We ran RPBE on an ordered substitutional alloy with Os occupying 1/16 of the Mo sites in Mo (Im-3m) (neutral Mo15Os cell of symmetry Pm-3m, in tension along [100], other stresses relaxed) (remark: not checked against measurements; earlier instabilities weren't tested) and found that its ideal tensile strength σ_ideal at the first Cauchy stress maximum is 24.1 GPa, its engineering tensile strain at peak stress is 11.9 % and its change in ideal tensile strength relative to the pure host is -12.0 %. When an ordered substitutional alloy with Cr occupying 1/16 of the W sites in W (Im-3m) (neutral W15Cr cell of symmetry Pm-3m, in tension along [100], other stresses relaxed) is calculated with DFT-r2SCAN (remark: not checked against measurements; run without spin, though a magnetic state lies lower at the highest stress; earlier instabilities weren't tested), the ideal tensile strength σ_ideal at the first Cauchy stress maximum is 31.5 GPa, the engineering tensile strain at peak stress is 15 % and the change in ideal tensile strength relative to the pure host is -2.5 %.